Computed values

With r2SCAN+rVV10, we obtain for a wurtzite-type AlN(0001) capacitor with Si-terminated CoSi2(111) electrodes at zero bias (8 cation planes thick, fluorite-type CoSi2 strained to fit the film, abrupt single-domain model) (remark: not checked against measurements; an electrode reconstructed) a polarization along the film normal for the mid-film geometry at zero electric field, with respect to the layered hexagonal structure of 136.4 μC cm⁻², a D at the film center of 137.6 μC cm⁻² and a through-thickness strain in the middle of the film relative to bulk strained to the same in-plane lattice of 0.1 %.

Calculations on I atom loss from gaseous IrOI2 to form IrOI with ωB97M-V//ωB97X-D3(BJ) (remark: not checked against measurements; includes a large, rough spin-orbit shift; a ground state's spin is unsure; spin-contaminated) yield a ΔE_diss(0 K) of 2.13 eV.

With HSE06 at r2SCAN's lattice, we obtain for a vacancy–C defect pair (Va_O–C_Si) in α-quartz silicon(IV) oxide (charge +2, C1 symmetry, local vibrational mode: the highest of 2 found about its light atoms, mainly a stretch of O-C) (remark: its lab check passed, but had no case like this; further local modes may be missing) a ν_harm of 1582 cm⁻¹.

With DD-PBE0, we obtain for H_i in a-In-Zn-O (In:Zn = 1:3) (mean over sites) (remark: a learned potential made the glass; not checked against measurements) an E_a,min (single proton hop to another O, q = +1) of 0.61 eV.

With r2SCAN, we obtain for an O atom (bonded to 1 In and 2 Ga; 3.12 Å from the defect) at an O vacancy holding one H (charge +1; as H on metal; the missing O was bonded to 3 Ga; nearest metals Ga at 1.8 Å, Ga at 2.3 Å, Ga at 2.8 Å, Ga at 3.0 Å and Ga at 3.1 Å) in a-In–Ga–Zn–O with cation ratio In:Ga:Zn = 1:4:1 (remark: such values missed their lab check; a learned potential made the glass) a ¹⁷O quadrupolar coupling constant C_Q of 5.33 MHz and a η (EFG) of 0.81.

Calculations on gaseous FeCp(SiH3)(CO)2⁺ (doublet, cation of: dicarbonyl(cyclopentadienyl)(silyl)iron) with ωB97X-D3(BJ) yield a shortest Fe–C bond length (central atom to ligand) of 1.843 Å, a largest Fe–C separation between centre and ligand of 2.121 Å, a Fe–Si distance of 2.390 Å, a C–Fe–C interatomic angle of 103 degrees, a C–Fe–Cp(centroid) angle of 128 degrees and a C-Fe-Si bond angle (min.) of 79 degrees.

Calculations on the dissociation step *CCHCH(C)O → *CCHCHO + *C on the (111) facet of Ir with r2SCAN+rVV10//rev-vdW-DF2 (remark: the same calculation in rev-vdW-DF2 missed its lab check) yield a reaction barrier measured from the adsorbed reactant of 0.57 eV.

With PBEsol ΔSCF on r2SCAN+rVV10 geometries, we obtain for a surface O atom (bonded to 2 H and Hf; 0.2 Å above the adsorbate-free surface's top heavy atom) beside intact adsorbed HfI4 on hydroxylated monoclinic HfO2(-111) surface (2.3 terminal OH/nm², 2.3 bridging OH/nm²) (coverage 0.76 per nm²) (remark: its lab check passed, but had no case like this; at best metastable, as a reacted form is lower; a bond of the surface opens) a binding energy E_b of the oxygen 1s level with respect to the vacuum level of the surface without adsorbates (calibrated to one measured line) of 539.13 eV and an O 1s core-level shift with respect to the substrate line of 3.79 eV.

With r2SCAN, we obtain for an O atom (bonded to 2 Ga and 1 Zn; 2.86 Å from the defect) at an O vacancy holding one H (charge -1; as H on metal; the missing O was bonded to 2 Ga and 1 Zn; nearest metals Zn at 1.7 Å, Ga at 1.7 Å, Ga at 2.9 Å, Ga at 3.5 Å and In at 3.8 Å) in InGaZnO4 in a low-density amorphous state at 4.75 g/cm³ (remark: such values missed their lab check; a learned potential made the glass; metals trap two of the electrons, and in HSE06 such forms are almost never as stable as charge +1) a ¹⁷O quadrupolar coupling constant C_Q of 4.67 MHz and a η (EFG) of 0.57.

With rev-vdW-DF2, we obtain for Cl on Se's site in free-standing monolayer WSe2 (2H) under 2% biaxial tension a preferred charge state when the Fermi level lies at the middle of the band gap of 1 e.

With scalar-relativistic ωB97M-V, we obtain for an isolated system of one neutral potassium atom and one neutral lutetium atom (lowest electronic state found, relative to the separate atoms) (remark: not checked against measurements) a potential energy of interaction with the atoms 1.3 Å apart of 45.05 eV, a potential energy of interaction with the atoms 1.4 Å apart of 31.89 eV, a potential energy of interaction with the atoms 1.5 Å apart of 22.78 eV, a potential energy of interaction with the atoms 1.6 Å apart of 16.45 eV, a potential energy of interaction with the atoms 1.8 Å apart of 8.730 eV and a potential energy of interaction with the atoms 2 Å apart of 4.733 eV.

Calculations on the gas-phase dissociative electron attachment e⁻ + ZnMeEt → ZnEt⁻ + CH3 with B2GP-PLYP-D3(BJ)//ωB97X-D3(BJ) (remark: not checked against measurements) yield a 0 K thermochemical limit for the reaction of 2.29 eV.

With rev-vdW-DF2, we obtain for the reaction SiHOC(CH3)(CHC(CH3)(O))* → acac* + SiH* on Co(0001) (acac: acetylacetonate) (remark: not checked against measurements) a reaction energy with each species adsorbed separately of 0.20 eV.

Calculations on solid Al(C4H14BN2)2H (C4H14BN2 has SMILES CN(C)[BH2-]N(C)C) (molecular crystal, space group Pnn2, 2 formula units per primitive cell, an ordered model of a disordered crystal) with r2SCAN-D4//rev-vdW-DF2 (remark: the same calculation in rev-vdW-DF2 missed its lab check on differences between like compounds; melting and decomposition are ignored; this method overstates metal-organics' vapor pressures, on average over tenfold) yield a log10 of the vapor pressure in Pa at 25 °C of -1.0, a log10 of the vapor pressure in Pa at 100 °C of 2.2, a log10 of the vapor pressure in Pa at 150 °C of 3.7, a log10 of the vapor pressure in Pa at 200 °C of 4.9 and a sublimation temperature T_sub at a vapour pressure of 1 mmHg of 371 K.

Calculations on the reaction MoOCl4* + AlH2* → MoOCl3* + AlH2Cl* on Mo(110) with RPBE//rev-vdW-DF2 (remark: this method puts whole depositions too far uphill) yield a reaction energy with each species adsorbed separately of -0.97 eV.

Calculations on perovskite CaTiO3 with 1 Ti replaced by Y and 1 O by F in a supercell of 8 formula units (lowest arrangement found, stress-free, space group P1, pseudocubic axes a ≤ b ≤ c, single domain at 0 K and fixed strain) with LDA (remark: the same calculation in r2SCAN+rVV10 missed its lab check; the cell is polar, so this may be a frozen ferroelectric's response; r2SCAN+rVV10 overestimates undoped CaTiO3's permittivity) yield a lowest principal static k-value of 57.9, an intermediate principal value of the static permittivity tensor of 68.7 and a largest principal zero-frequency dielectric constant of 84.9.